Computed values

According to PBEsol on r2SCAN+rVV10 geometries, a wurtzite AlN(0001) film sandwiched between two Pt(111) electrodes under short-circuit boundary conditions (8 cation planes thick, fcc Pt strained to fit the film, single domain, with 1/3 O added for each outermost cation at its top interface, polarized away from the top interface) (remark: the same calculation in HSE06 missed its lab check; an electrode reconstructed; an interface reacted) has a conduction-band offset from the electrode Fermi level (P away from the interface) of 2.83 eV, an electron injection barrier at the electrode to which the polarization points of 2.96 eV, a depth of the valence-band maximum below the electrode Fermi level (P away from the interface) of 1.40 eV and a hole Schottky barrier height with polarization pointing toward the interface of 1.26 eV.